Y4SbTe7 (space group P-4m2) was studied in r²SCAN+rVV10, where its mean Bader charge (Y) equals 1.82 e, its mean Bader charge (Sb) equals -0.52 e and its mean Bader charge (Te) equals -0.97 e. Y3Ag2Zn (space group P4/mmm) was studied in r²SCAN, where its permittivity at 633 nm (ε1) equals -4.3 and its permittivity at 633 nm (ε2) equals 11.